DFT results

r2SCAN meta-GGA gives an O atom (of a hydroxyl; neighbours Zn at 2.05 Å (which has 5 O), In at 2.22 Å (6 O), In at 2.25 Å (6 O); H at 0.967 Å; 0.97 Å from the defect) at interstitial H (charge +1; as a hydroxyl; nearest metals Zn at 2.6 Å, In at 2.7 Å, In at 2.8 Å, Ga at 3.2 Å and Ga at 3.2 Å) in amorphous InGaZnO4 of low density (5.53 g/cm³) (remark: not checked against measurements; a learned potential made the glass; includes a lasting rearrangement of the glass; without the cell's charged background, about 0.2 eV higher per unit of positive charge; with the core hole its sign may differ) an initial-state O 1s binding-energy shift (relative to its element's mean in the defect-free film) of 0.78 eV and an initial-state O 1s binding-energy shift (relative to the same atom without the defect) of 0.87 eV. r2SCAN meta-GGA gives an O atom (bonded to 3 In; 3.27 Å from the defect) at an O vacancy holding one H (charge +1; as H on metal; the missing O was bonded to 1 In, 1 Ga and 1 Zn; nearest metals Ga at 1.8 Å, In at 2.3 Å, Zn at 2.6 Å, Ga at 3.3 Å and Zn at 3.5 Å) in In-Ga-Zn oxide (amorphous, 2:1:1 metal atomic ratio) (remark: not checked against measurements; a learned potential made the glass; without the cell's charged background, about 0.2 eV higher per unit of positive charge; with the core hole its sign may differ) an initial-state O 1s binding-energy shift (relative to its element's mean in the defect-free film) of -0.33 eV and an initial-state O 1s binding-energy shift (relative to the same atom without the defect) of 0.19 eV.